rhombohedral BiOsCa₂O₆ (R-3); r²SCAN; volume: 13.8 Å³/atom
orthorhombic Hg₂ZnSSe₂ (Cmc2₁); mBEEF; volume: 26.0 Å³/atom
cubic AlScLa₂Se₆ (Fm-3m); GGA-PBEsol; volume: 24.2 Å³/atom
rhombohedral Hf₃Sc₅As₈ (R-3m); GGA-PBEsol; volume: 19.5 Å³/atom